Q: What does r2SCAN+rVV10 give for orthorhombic HgTeO₃ (mercury(II) tellurite) (Aem2)?
A: The magnetic moment is 0.00 μB/atom.

Task: estimate the r2SCAN+rVV10 result for monoclinic Y₂Br₃ (yttrium sesquibromide) (C2/m) (remark: without LO-TO splitting).
Answer: highest zone-center phonon 211 cm-1

Q: What does phonons alone in PBEsol, at 300 K give for KLu2Au3 (P4/mmm)?
A: The mean free path of electrons at 300 K is 5.9 nm.

Q: What does DFT (PBEsol) give for cubic KBH₄ (potassium tetrahydroborate) (F4̄3m)?
A: The calculated least direct gap is 6.17 eV.